Calculated properties

DFT (r2SCAN) gives Hf2InN (P63/mmc) an electrons per atom (filled shells, Hf 5d) of 2.8, a band centre from the Fermi level (filled shells, Hf 5d) of -3.07 eV, an electrons per atom (filled shells, In 5s) of 1.1, a band centre from the Fermi level (filled shells, In 5s) of -6.03 eV, an electrons per atom (filled shells, In 5p) of 2.2 and a band centre from the Fermi level (filled shells, In 5p) of -3.23 eV.
DFT (r2SCAN) predicts that Na₆HgF₁₂ (R3̄, No. 148) has an electrons per atom (filled shells, Hg 5d) of 9.3, a band centre from the Fermi level (filled shells, Hg 5d) of -6.49 eV, an electrons per atom (filled shells, F 2p) of 5.6 and a band centre from the Fermi level (filled shells, F 2p) of -2.31 eV.
r2SCAN+U predicts that Cs₂Rb₄ZnFeO₅ (Cm, No. 8) has an electrons per atom (filled shells, Fe 3d) of 6.1, a band centre from the valence band top (filled shells, Fe 3d) of -3.20 eV, an electrons per atom (filled shells, O 2p) of 5.4 and a band centre from the valence band top (filled shells, O 2p) of -1.77 eV.
DFT (r2SCAN) gives La₂Ir₃PtAl₄ (P4̄m2, No. 115) an electrons per atom (filled shells, Pt 5d) of 9.0, a band centre from the Fermi level (filled shells, Pt 5d) of -4.12 eV, an electrons per atom (filled shells, Al 3p) of 2.0 and a band centre from the Fermi level (filled shells, Al 3p) of -3.51 eV.
DFT (r2SCAN) predicts that Pd₆PtCu (P4/mmm, No. 123) has an electrons per atom (filled shells, Pd 4d) of 9.3, a band centre from the Fermi level (filled shells, Pd 4d) of -2.67 eV, an electrons per atom (filled shells, Pt 5d) of 9.0, a band centre from the Fermi level (filled shells, Pt 5d) of -2.98 eV, an electrons per atom (filled shells, Cu 3d) of 9.8 and a band centre from the Fermi level (filled shells, Cu 3d) of -1.98 eV.
DFT (r2SCAN) gives In₈Bi (I4/mmm, No. 139) an electrons per atom (filled shells, Bi 6p) of 3.0 and a band centre from the Fermi level (filled shells, Bi 6p) of -2.90 eV.
DFT (r2SCAN) predicts that Ba₂AlTaO₆ (R3̄m, No. 166) has an electrons per atom (filled shells, Ba 5p) of 5.9, a band centre from the valence band top (filled shells, Ba 5p) of -10.64 eV, an electrons per atom (filled shells, Al 3p) of 0.6, a band centre from the valence band top (filled shells, Al 3p) of -3.90 eV, an electrons per atom (filled shells, Ta 5d) of 2.5 and a band centre from the valence band top (filled shells, Ta 5d) of -3.77 eV.
DFT (r2SCAN) predicts that K₅CmMo₄O₁₆ (P2/m, No. 10) has an electrons per atom (filled shells, K 3p) of 6.0, a band centre from the valence band top (filled shells, K 3p) of -11.56 eV, an electrons per atom (filled shells, Cm 6d) of 1.1, a band centre from the valence band top (filled shells, Cm 6d) of -3.33 eV, an electrons per atom (filled shells, Cm 5f) of 7.1 and a band centre from the valence band top (filled shells, Cm 5f) of -0.75 eV.
r2SCAN+rVV10 predicts that Na2Ru(OH)6 (P-3) has an electrons per atom (filled shells, Ru 4d) of 5.9, a band centre from the valence band top (filled shells, Ru 4d) of -3.63 eV, an electrons per atom (filled shells, O 2p) of 5.0, a band centre from the valence band top (filled shells, O 2p) of -4.54 eV, an electrons per atom (filled shells, H 1s) of 0.3 and a band centre from the valence band top (filled shells, H 1s) of -7.30 eV.
r2SCAN+rVV10 gives CmSeBr (P2₁/c, No. 14) an electrons per atom (filled shells, Cm 6d) of 1.8, an electrons per atom (filled shells, Cm 5f) of 7.1, a band centre from the valence band top (filled shells, Cm 5f) of -2.74 eV, an electrons per atom (filled shells, Se 4p) of 4.6, a band centre from the valence band top (filled shells, Se 4p) of -1.74 eV and an electrons per atom (filled shells, Br 4p) of 5.3.
DFT (r2SCAN) predicts that La₂Rh₄GeP₃ (P4̄m2, No. 115) has an electrons per atom (filled shells, La 5d) of 2.2, a band centre from the Fermi level (filled shells, La 5d) of -2.98 eV, an electrons per atom (filled shells, La 4f) of 0.2, a band centre from the Fermi level (filled shells, La 4f) of -2.19 eV, an electrons per atom (filled shells, Rh 4d) of 8.3 and a band centre from the Fermi level (filled shells, Rh 4d) of -3.12 eV.
r2SCAN+rVV10 predicts that C23H16 (P21) has an electrons per atom (filled shells, C 2p) of 3.1, a band centre from the valence band top (filled shells, C 2p) of -5.50 eV, an electrons per atom (filled shells, H 1s) of 0.7 and a band centre from the valence band top (filled shells, H 1s) of -6.09 eV.